First-principles data

r2SCAN with spin–orbit coupling gives electrons in Ca4GeS5 [I4] a thermopower S with 1e+18 carriers/cm³ at 900 K of -657 μV K⁻¹, a thermopower S with 1e+19 carriers/cm³ at 900 K of -460 μV K⁻¹, a thermopower S with 1e+20 carriers/cm³ at 900 K of -266 μV K⁻¹ and a thermopower S with 1e+21 carriers/cm³ at 900 K of -107 μV K⁻¹.

r2SCAN with spin–orbit coupling predicts that valence-band holes in orthorhombic barium magnesium phosphide Ba2MgP2 [Ibam, orthorhombic] (remark: The undoped crystal's own electrons and holes change the coefficient by 10 μV/K or more up to 10¹⁸ per cm³ at 900 K, and the second set's often at heavier doping and lower temperature too. Those values hang on the gap, and on giving electrons and holes the same relaxation time. r2SCAN usually makes a gap too narrow. HSE06 gives these bands a gap of 1.27 eV) has a thermopower S with 1e+18 carriers/cm³ at 900 K of 568 μV K⁻¹, a thermopower S with 1e+19 carriers/cm³ at 900 K of 484 μV K⁻¹, a thermopower S with 1e+20 carriers/cm³ at 900 K of 298 μV K⁻¹ and a thermopower S with 1e+21 carriers/cm³ at 900 K of 141 μV K⁻¹.

HSE06 with spin–orbit coupling gives valence-band holes in rhombohedral lithium barium cadmium germanide Li2BaCd2Ge2 [R-3m, rhombohedral] a thermopower S with 1e+18 carriers/cm³ at 900 K of -18 μV K⁻¹, a thermopower S with 1e+19 carriers/cm³ at 900 K of -18 μV K⁻¹, a thermopower S with 1e+20 carriers/cm³ at 900 K of -17 μV K⁻¹ and a thermopower S with 1e+21 carriers/cm³ at 900 K of 0 μV K⁻¹.

r2SCAN with spin–orbit coupling gives holes in monoclinic Cu2SiS3 [Cc] (remark: The undoped crystal's own electrons and holes change the coefficient by 10 μV/K or more up to 10¹⁹ per cm³ at 900 K, and the second set's often at heavier doping and lower temperature too. Those values hang on the gap, and on giving electrons and holes the same relaxation time. r2SCAN usually makes a gap too narrow. HSE06 gives these bands a gap of 1.75 eV) a thermopower S with 1e+18 carriers/cm³ at 900 K of 240 μV K⁻¹, a thermopower S with 1e+19 carriers/cm³ at 900 K of 522 μV K⁻¹, a thermopower S with 1e+20 carriers/cm³ at 900 K of 341 μV K⁻¹ and a thermopower S with 1e+21 carriers/cm³ at 900 K of 177 μV K⁻¹.